First-principles data

Q: What does r²SCAN+rVV10 give for bis(cyclopentadienyl)ruthenium adsorbed on a full inhibitor layer of pyridine (bound by pyridine → C5H4N* + ½ H2; 4.7 per nm²) on bare copper(111) (1.48 nm² cell)?
A: The nearest-neighbor distance from the molecule's Ru to inhibitor H is 3.08 Å, the Ru height of the precursor above the pristine layer's top heavy atom is 3.4 Å and the Bader charge of the adsorbate is 0.01 e.